First-principles data

Cu2O(100) with 5.6×10¹⁴ cm⁻² bridging OH (copper native oxide model), reaction [C2H3O2]* + MoCl5 → Cl* + [C2H3O2]MoCl4* at a full inhibitor layer of acetic acid (bound by AcOH + OH* → C2H3O2* + H2O; 5.6 per nm²), less one molecule per cell,, surface cell area 1.43 nm², p = 10 Pa | transition-state theory on optB88-vdW//r2SCAN+rVV10 (remark: not checked against measurements; from a constrained structure, not a true saddle; in the adsorbed product the ligand only bridges to the surface; the constraint may raise the top; the product can fall back, so it assumes a further step that takes 1 s; with estimated vibrations) | log10 of the net rate per site in s⁻¹, ignoring competing reactions (250 °C) -0.7 | log10 of the net rate per site in s⁻¹, ignoring competing reactions (400 °C) -3.6 | log10 of the net rate per site in s⁻¹, ignoring competing reactions (550 °C) -5.5
amorphous SiO2 with a methylated surface, used as a model of SiOCH, having 2.8 Si-CH3 and 1.4 OH per square nanometer, reaction O-H* + RuCp2 → O-Ru(C5H5)* + CpH (RuCp2 = bis(cyclopentadienyl)ruthenium) at a full inhibitor layer of (dimethylamino)trimethylsilane (bound by SiMe3(NMe2) + H* → SiC3H9* + C2H7N; 0.7 per nm²), surface cell area 1.45 nm², p = 10 Pa | transition-state theory on rev-vdW-DF2//r2SCAN+rVV10 (remark: not checked against measurements; one patch of a glass that a learned potential made; the slab may have a lower form; with estimated vibrations) | log10 of the net rate per site in s⁻¹, ignoring competing reactions (150 °C) -25.5 | log10 of the net rate per site in s⁻¹, ignoring competing reactions (250 °C) -19.8 | log10 of the net rate per site in s⁻¹, ignoring competing reactions (350 °C) -16.0
clean Ru(0001), reaction NiCp2 → C10H9Ni* + H* (by C-H scission; NiCp2 = bis(cyclopentadienyl)nickel), surface cell area 1.01 nm², p = 10 Pa | transition-state theory on r2SCAN+rVV10 (remark: this method missed its lab check on sticking probabilities; assumes that the H is carried off; crowded by its periodic images; the adsorbed molecule has a nearly broken bond) | log10 of the net rate per site in s⁻¹, ignoring competing reactions (150 °C) 4.3 | log10 of the net rate per site in s⁻¹, ignoring competing reactions (250 °C) 4.2 | log10 of the net rate per site in s⁻¹, ignoring competing reactions (350 °C) 4.2 | log10 of the net rate per site in s⁻¹, ignoring competing reactions (450 °C) 4.2
amorphous Si3N4, surface groups: 4.3 NH2/nm² + 4.3 NH/nm², reaction Mo(CO)6 → MoC6O6(NH2)* (in which the surface's Si-N bond parts, with what it took from the surface in brackets) at a full inhibitor layer of acetic acid (bound by AcOH + NH2* → C2H3O2* + NH3; 4.3 per nm²), surface cell area 1.16 nm², p = 10 Pa | transition-state theory on rev-vdW-DF2//r2SCAN+rVV10 (remark: not checked against measurements; its edge-sharing tetrahedra may be unusually reactive; one patch of a glass that a learned potential made; the slab has a lower form; with estimated vibrations) | log10 of the net rate per site in s⁻¹, ignoring competing reactions (150 °C) -15.5 | log10 of the net rate per site in s⁻¹, ignoring competing reactions (250 °C) -12.6 | log10 of the net rate per site in s⁻¹, ignoring competing reactions (350 °C) -11.1
clean W(110), reaction HfCp(NMe2)3 → C11H22HfN3* + H* (by C-H scission; HfCp(NMe2)3 = (cyclopentadienyl)tris(dimethylamido)hafnium) at a full inhibitor layer of butylamine (bound by BuNH2 → C4H10N* + ½ H2; 6.1 per nm²), surface cell area 1.48 nm², p = 10 Pa | transition-state theory on optB88-vdW//r2SCAN+rVV10 (remark: not checked against measurements; from a constrained structure, not a true saddle; the final products' energy is unknown; the inhibitors move aside, over an unknown barrier; with estimated vibrations) | log10 of the net rate per site in s⁻¹, ignoring competing reactions (150 °C) -95.7 | log10 of the net rate per site in s⁻¹, ignoring competing reactions (250 °C) -78.8 | log10 of the net rate per site in s⁻¹, ignoring competing reactions (350 °C) -67.3
a-Al2O3 slab with 7.2 surface OH per nm², reaction C11H19O2* + H* → Hthd at a full inhibitor layer of 2,2,6,6-tetramethyl-3,5-heptanedione (enol) (bound by Hthd + OH* → C11H19O2* + H2O; 1.8 per nm²), simulation cell cross-section 1.11 nm² | transition-state theory on optB88-vdW//r2SCAN+rVV10 (remark: r2SCAN+rVV10 missed its lab check on layers' densities and losses; crowded by its periodic images; one patch of a glass that a learned potential made; the slab has a lower form) | log10 of the net rate per site in s⁻¹, ignoring competing reactions (150 °C) -17.9 | log10 of the net rate per site in s⁻¹, ignoring competing reactions (250 °C) -10.9 | log10 of the net rate per site in s⁻¹, ignoring competing reactions (350 °C) -6.2 | log10 of the net rate per site in s⁻¹, ignoring competing reactions (450 °C) -2.8
a-HfO2 slab with 6.7 surface OH per nm², reaction [C2H5O]* + HfCp(NMe2)3 → NMe2* + [C2H5O]Hf(C5H5)(NMe2)2 (HfCp(NMe2)3 = (cyclopentadienyl)tris(dimethylamido)hafnium) at a full inhibitor layer of ethanol (bound by EtOH + OH* → C2H5O* + H2O; 5.9 per nm²), less one molecule per cell,, surface cell area 1.19 nm², p = 10 Pa | transition-state theory on r2SCAN+rVV10 (remark: not checked against measurements; a higher saddle may lie on the way; from a constrained structure, not a true saddle; in the adsorbed product the ligand only bridges to the surface; one patch of a glass that a learned potential made; other bonds change too; the constraint may raise the top; the separated products may be too high; with estimated vibrations) | log10 of the net rate per site in s⁻¹, ignoring competing reactions (150 °C) -30.6 | log10 of the net rate per site in s⁻¹, ignoring competing reactions (250 °C) -26.2 | log10 of the net rate per site in s⁻¹, ignoring competing reactions (350 °C) -23.1